First-principles data

InSbS (C2/m), freestanding sheet, 4L; rVV10; direction-averaged hole mass m_h (harmonic mean) 3.513 m_0
Cs3K2AuAs2 (R-3m), (11-20) surface, 8.9 Å film; r²SCAN; calculated direct gap E_g,dir 0.396 eV
(100) ordered Cd₀.₆Zn₀.₄S₀.₆Se₀.₄ surface (Imm2), 8.1 Å thick film; r²SCAN; conduction band minimum below the vacuum level 3.97 eV
Th2NAsO (P3m1), neutral Th vacancy (next to 1 N and 3 O), 30-atom cell, from the pure elements; PBEsol; E_form 7.61 eV